BaF2 (11-24) (space group P63/mmc, no. 194); r²SCAN; ionization potential (IP) 6.0 eV
Nd5O12Ta2 (11-2) (space group C2/m, no. 12); r²SCAN (remark: 4f levels left out); ionization potential (IP) 2.6 eV
Ge2SeTe (10-14) (space group R-3m, no. 166); r2SCAN+rVV10; ionization potential (IP) 4.4 eV
Mg2V2O7 (space group C2/c), (011) surface; r²SCAN; ionization potential (IP) 8.1 eV